Relaxed structures from a DFT study of the reaction Cl(g) + H* → HCl(g) (abstraction by a radical) at a surface C atom on H-covered 4H-SiC(000-1)

They can include metastable forms, forms that only their symmetry keeps from distorting, and reference structures, such as a clean host or a free molecule. Many lattices were held, and may come from another functional. Learned potentials proposed many of the starting structures, and made any amorphous part.

A slab (48 C, 1 Cl, 24 H and 48 Si atoms, net moment 1 μB), relaxed in r2SCAN+rVV10 with the first 36 atoms held:
121
Lattice="10.6518 0 0 -5.3259 9.2247 0 0 0 25" pbc="T T F"
H 3.551 0 6
H 8.877 0 6
H 0.888 1.538 6
H 6.213 1.538 6
H -1.775 3.075 6
H 3.551 3.075 6
H 0.888 4.612 6
H 6.213 4.612 6
H -1.775 6.15 6
H 3.551 6.15 6
H -4.438 7.687 6
H 0.888 7.687 6
Si 3.551 0 7.49
Si 8.877 0 7.49
Si 0.888 1.538 7.49
Si 6.213 1.538 7.49
Si -1.775 3.075 7.49
Si 3.551 3.075 7.49
Si 0.888 4.612 7.49
Si 6.213 4.612 7.49
Si -1.775 6.15 7.49
Si 3.551 6.15 7.49
Si -4.438 7.687 7.49
Si 0.888 7.687 7.49
C 0 0 8.117
C 5.326 0 8.117
C 2.663 1.538 8.117
C 7.989 1.538 8.117
C 0 3.075 8.117
C 5.326 3.075 8.117
C -2.663 4.612 8.117
C 2.663 4.612 8.117
C 0 6.15 8.117
C 5.326 6.15 8.117
C -2.663 7.687 8.117
C 2.663 7.687 8.117
Si 5.325 -0.001 10.007
Si 2.662 1.537 10.007
Si 7.989 1.537 10.008
Si 0 3.074 10.008
Si 5.326 3.074 10.008
Si -2.663 4.612 10.007
Si 2.663 4.612 10.007
Si -0.001 6.149 10.008
Si 5.325 6.149 10.008
Si -2.664 7.686 10.008
Si 2.662 7.687 10.008
Si 5.325 9.224 10.007
C 3.55 0 10.641
C 8.877 0 10.642
C 0.887 1.537 10.641
C 6.214 1.538 10.641
C -1.775 3.075 10.642
C 3.55 3.075 10.639
C 0.887 4.613 10.641
C 6.215 4.613 10.641
C -1.775 6.15 10.642
C 3.55 6.151 10.641
C -4.438 7.687 10.642
C 0.887 7.688 10.642
Si 0.886 1.534 12.527
Si 6.213 1.535 12.527
Si 3.55 3.073 12.526
Si 8.874 3.072 12.528
Si 0.886 4.61 12.526
Si 6.211 4.61 12.527
Si -1.778 6.147 12.529
Si 3.549 6.146 12.527
Si 0.886 7.684 12.528
Si 6.212 7.684 12.528
Si -1.777 9.222 12.527
Si 3.549 9.221 12.529
C 4.438 4.612 13.15
C 1.775 -0.001 13.157
C 7.101 -0.001 13.157
C -0.888 1.537 13.157
C 4.439 1.535 13.15
C 1.773 3.074 13.15
C 7.101 3.074 13.155
C -0.888 4.612 13.157
C -3.551 6.149 13.156
C 1.774 6.149 13.155
C -0.888 7.687 13.157
C 4.438 7.687 13.156
Si 4.439 1.545 15.048
Si 1.781 3.08 15.048
Si 1.777 0.003 15.054
Si 7.102 0.004 15.054
Si -0.885 1.54 15.054
Si 7.098 3.082 15.053
Si -0.884 4.615 15.054
Si 4.439 4.613 15.053
Si 7.098 6.148 15.054
Si 1.782 6.151 15.053
Si -0.886 7.691 15.054
Si 4.438 7.684 15.054
C 3.552 0.003 15.641
C 8.877 0 15.642
C 0.889 1.54 15.641
C 6.213 1.539 15.641
C -1.776 3.076 15.641
C 3.549 3.072 15.622
C 0.89 4.613 15.641
C 6.213 4.613 15.637
C 3.551 6.15 15.636
C -1.776 6.151 15.642
C -4.438 7.688 15.642
C 0.888 7.687 15.641
H 3.555 0.019 16.744
H 0.902 1.552 16.744
H 6.198 1.555 16.743
H 3.565 3.1 16.731
H 8.871 3.077 16.744
H 0.911 4.608 16.743
H 6.163 4.604 16.74
H -1.78 6.148 16.744
H 3.568 6.102 16.74
H 0.892 7.683 16.744
H 6.208 7.677 16.744
H 3.551 9.22 16.744
Cl 4.23 4.26 18.636

A slab (48 C, 1 Cl, 24 H and 48 Si atoms, net moment 1 μB), relaxed in r2SCAN+rVV10 with the first 36 atoms held:
121
Lattice="10.6518 0 0 -5.3259 9.2247 0 0 0 25" pbc="T T F"
H 3.551 0 6
H 8.877 0 6
H 0.888 1.538 6
H 6.213 1.538 6
H -1.775 3.075 6
H 3.551 3.075 6
H 0.888 4.612 6
H 6.213 4.612 6
H -1.775 6.15 6
H 3.551 6.15 6
H -4.438 7.687 6
H 0.888 7.687 6
Si 3.551 0 7.49
Si 8.877 0 7.49
Si 0.888 1.538 7.49
Si 6.213 1.538 7.49
Si -1.775 3.075 7.49
Si 3.551 3.075 7.49
Si 0.888 4.612 7.49
Si 6.213 4.612 7.49
Si -1.775 6.15 7.49
Si 3.551 6.15 7.49
Si -4.438 7.687 7.49
Si 0.888 7.687 7.49
C 0 0 8.117
C 5.326 0 8.117
C 2.663 1.538 8.117
C 7.989 1.538 8.117
C 0 3.075 8.117
C 5.326 3.075 8.117
C -2.663 4.612 8.117
C 2.663 4.612 8.117
C 0 6.15 8.117
C 5.326 6.15 8.117
C -2.663 7.687 8.117
C 2.663 7.687 8.117
Si 5.325 -0.001 10.007
Si 10.651 -0.001 10.007
Si 2.662 1.537 10.007
Si 7.989 1.537 10.008
Si 0 3.074 10.008
Si 5.326 3.074 10.008
Si -2.663 4.612 10.007
Si 2.662 4.612 10.007
Si -0.001 6.149 10.007
Si 5.325 6.149 10.008
Si -2.664 7.687 10.008
Si 2.662 7.687 10.008
C 3.55 0 10.641
C 8.877 0 10.642
C 0.887 1.537 10.64
C 6.214 1.538 10.641
C -1.775 3.075 10.641
C 3.551 3.075 10.64
C 0.887 4.613 10.64
C 6.214 4.613 10.641
C -1.775 6.151 10.642
C 3.551 6.151 10.641
C -4.438 7.687 10.642
C 0.887 7.688 10.641
Si 0.886 1.536 12.527
Si 6.212 1.534 12.527
Si 3.548 3.072 12.526
Si 8.875 3.072 12.527
Si 0.886 4.61 12.526
Si 6.211 4.61 12.527
Si -1.777 6.147 12.527
Si 3.549 6.147 12.527
Si 0.886 7.684 12.527
Si 6.211 7.685 12.529
Si -1.777 9.222 12.527
Si 3.55 9.222 12.529
C 1.774 3.074 13.148
C 1.775 0 13.156
C 7.101 -0.001 13.156
C -0.888 1.537 13.156
C 4.439 1.536 13.153
C 7.101 3.074 13.156
C -0.89 4.612 13.153
C 4.438 4.613 13.152
C -3.551 6.15 13.156
C 1.775 6.15 13.152
C -0.888 7.687 13.156
C 4.438 7.686 13.158
Si 1.779 3.084 15.049
Si 1.776 0.008 15.054
Si 7.103 0.002 15.052
Si -0.882 1.543 15.054
Si 4.437 1.545 15.051
Si 7.102 3.078 15.053
Si -0.882 4.615 15.051
Si 4.435 4.612 15.052
Si 1.776 6.147 15.051
Si -3.55 6.153 15.052
Si -0.886 7.691 15.053
Si 4.437 7.686 15.056
C 3.552 0.002 15.641
C 8.878 0.002 15.642
C 0.89 1.543 15.64
C 6.213 1.538 15.64
C -1.775 3.077 15.641
C 3.552 3.075 15.627
C 0.885 4.614 15.626
C 6.212 4.614 15.64
C 3.549 6.148 15.641
C -1.775 6.151 15.64
C -4.438 7.69 15.642
C 0.889 7.687 15.64
H 3.548 0.015 16.744
H 8.877 0.002 16.744
H 6.207 1.54 16.742
H 0.908 1.575 16.743
H -1.763 3.081 16.743
H 3.512 3.098 16.733
H 0.922 4.594 16.733
H 6.204 4.612 16.742
H -1.769 6.146 16.743
H 3.529 6.116 16.744
H -4.438 7.689 16.744
H 0.891 7.677 16.742
Cl 2.19 3.885 18.655
